DFT results

Crystal  System  Functional  Remark  Result
fully passivated Ge(100)-2×1 with one OH on each dimer atom along one side of the row and one H on each along the other  band of the bend of GeH bonded to three Ge (the higher in wavenumber of 2 such; one mode per cell) at the reacting site after the step O-H* + Hf(NMe2)4 → O-Hf(NMe2)3* + HNMe2, 1.3 nm² supercell  DFT (PBEsol)  not checked against measurements; the product may have lower forms  out-of-plane IR intensity per cell 0.3 km/mol
hydroxylated monoclinic HfO2(-111) slab carrying 2.3 bridging and 2.3 terminal OH groups per square nanometer  band of the O-H stretch of hydrogen-bonded OH bonded to two Hf (one mode per cell) at the reacting site after the step O-H* + HfCl4 → O-HfCl3* + HCl, 1.3 nm² supercell  DFT (PBEsol)  not checked against measurements; the product may have lower forms; rough, from few k-points  in-plane infrared intensity I_x + I_y per cell 2700 km/mol
Si(110) surface with all other sites capped by H  band of the antisymmetric Si-H stretch of SiH3 bonded to Ge (2 modes per cell) at the reacting site after the step Si2H6(g) → SiH3* + SiH3* (at two bonded surface atoms (bare Ge and bare Ge)), 1.3 nm² supercell  DFT (PBEsol)  not checked against measurements; the product may have lower forms; rough, from few k-points  in-plane infrared intensity I_x + I_y per cell 200 km/mol
In2O3(111) (bixbyite, hydroxylated, 3.4 bridging OH/nm²)  band of the O-H stretch of OH bonded to three In (3 modes per cell) at the reacting site before the step O-H* + HfCl4 → O-HfCl3* + HCl, 1.8 nm² supercell  DFT (PBEsol)  not checked against measurements; rough, from few k-points  in-plane infrared intensity I_x + I_y per cell 3.0 km/mol
clean Ru(0001) surface  band of the antisymmetric Si-C stretch of CH3 bonded to Ru and Si (one mode per cell) at the reacting site before the step Cl* + SiMe3* → SiMe3Cl (earlier: SiMe3Cl dissociates at its bond to Cl), 1.0 nm² supercell  DFT (PBEsol)  not checked against measurements  out-of-plane IR intensity per cell 0.0 km/mol
β-Si3N4(0001) surface terminated with 6.0 NH2 and 6.0 NH per nm²  band of the antisymmetric Mo-Cl stretch of Cl bonded to Mo (mixed with the skeletal bend at Mo bonded to three Cl and two N; skeletal bend at Si bonded to four N; one mode per cell) at the reacting site after the step N-MoCl4* + NH3 → N-MoCl3(NH2)* + HCl (earlier: MoCl5 binds at N-H and loses Cl as HCl; one surface proton had also moved), 1.5 nm² supercell  rev-vdW-DF2  not checked against measurements; the product may have lower forms; less sure, as it couples to atoms that were held  out-of-plane IR intensity per cell 0.8 km/mol
α-cristobalite SiO2(101) with 4.9 single silanols per nm²  band of the symmetric N-C stretch of CH3 bonded to N (mixed with the rock of CH3 bonded to N; one mode per cell) at the reacting site after the step O-H* + SiMe2(NMe2)2 → O-SiMe2(NMe2)* + HNMe2, 1.6 nm² cell  DFT (PBEsol)  not checked against measurements; the product may have lower forms; rough, from few k-points  in-plane infrared intensity I_x + I_y per cell 45 km/mol
AlN(0001) with NH2 and NH3 coadsorbed in a 3:1 ratio and occupying all top-layer Al sites  band of the Al-N stretch of NH2 bonded to Al (mixed with the motion of the slab's own bonds; wag of NH2 bonded to Al; the lower in wavenumber of 2 such; 11 modes per cell), 1.0 nm² supercell  rev-vdW-DF2  not checked against measurements; the slab has an unscreened polarization field  out-of-plane IR intensity per cell 32 km/mol
Y2O3(111) (bixbyite, hydroxylated, 3.1 bridging OH/nm²)  band of the bend of OH bonded to three Y (the higher in wavenumber of 2 such; 6 modes per cell), 1.9 nm² supercell  r2SCAN+rVV10  not checked against measurements  out-of-plane IR intensity per cell 9.1 km/mol
diamond(111), with one H on each top C atom  band of the antisymmetric Si-C stretch of CH3 bonded to Si (mixed with the rock of CH3 bonded to Si; 2 modes per cell) at the reacting site after the step C-H* + SiMe3(NMe2) → C-SiMe3* + HNMe2, 0.9 nm² cell  r2SCAN+rVV10  not checked against measurements; the product may have lower forms  out-of-plane IR intensity per cell 0.0 km/mol
Si0.5Ge0.5(100), with OH on each dimer's Si and H on its Ge, on alternate sides of the row  band of the Ge-H stretch of GeH bonded to two Ge and Si (mixed with the Ge-H stretch of GeH bonded to Ge and two Si; one mode per cell), 1.2 nm² supercell  DFT (PBEsol)  not checked against measurements; one random arrangement of the alloy  out-of-plane IR intensity per cell 60 km/mol
hydroxyl-covered (0001) face of alpha-Al2O3 with 15.3 bridged OH groups/nm²  band of the bend of OH bonded to two Al (the 2nd highest in wavenumber of 3 such; 2 modes per cell) at the reacting site before the step O-H* + SiMe2(NMe2)2 → O-SiMe2(NMe2)* + HNMe2, 1.4 nm² supercell  rev-vdW-DF2  not checked against measurements; less sure, as it couples to atoms that were held  out-of-plane IR intensity per cell 4.7 km/mol
hydroxylated MgO(111), with 13.1 bridging OH per nm²  band of the O-H stretch of weakly hydrogen-bonded OH bonded to Hf and three Mg (2 modes per cell) at the reacting site after the step O-H* + HfCl4 → O-HfCl3* + HCl, 0.9 nm² supercell  r2SCAN+rVV10  not checked against measurements; the product may have lower forms  out-of-plane IR intensity per cell 3.6 km/mol
hydroxylated (010)-oriented β-Ga2O3 surface with 5.8 × 10¹⁴ terminal and 5.8 × 10¹⁴ bridging OH per cm²  band of the O-H stretch of OH bonded to Ga (4 modes per cell), 1.4 nm² supercell  DFT (PBEsol)  not checked against measurements; rough, from few k-points  in-plane infrared intensity I_x + I_y per cell 350 km/mol
clean GaN(0001)-2×2 with Ga adatoms  band of the bend of OH bonded to Ga (one mode per cell) at the reacting site after the step H2O(g) → OH* + H* (at an adatom and the nearest rest atom (bare Ga and bare Ga)), 1.0 nm² cell  r2SCAN+rVV10  not checked against measurements; the product may have lower forms  out-of-plane IR intensity per cell 26 km/mol
hydroxylated monoclinic ZrO2(-111), with 2.3 terminal OH, 2.3 bridging OH and 2.3 H2O per nm²  band of the wag of OH2 bonded to Zr (mixed with the rock of OH2 bonded to Zr; 3 modes per cell), 1.3 nm² cell  r2SCAN+rVV10  not checked against measurements  out-of-plane IR intensity per cell 210 km/mol